TlCNS(010) surface [No. 57], 13.3 Å film | TM | conduction band minimum below the vacuum level: 3.52 eV
YPt4Ge(001) surface [No. 51], 20.5 Å film | r2SCAN | surface energy γ: 0.97 J m⁻²
Sc5SiSe4 [No. 87] | PET-MAD-S 1.6 (machine-learned potential) | Hill-averaged shear modulus G_H: 52.76 GPa | Hill-averaged Young's modulus: 129.6 GPa | elastic stiffness constant C11: 158.2 GPa | elastic stiffness constant C12: 45.34 GPa | elastic stiffness constant C13: 27.98 GPa | elastic stiffness constant C33: 196.7 GPa
Hf4TiC2N3(010) surface [No. 71], 9.0 Å film | LDA (remark: doubtful: it includes the strain energy of another functional's geometry) | surface energy γ: 1.95 J m⁻²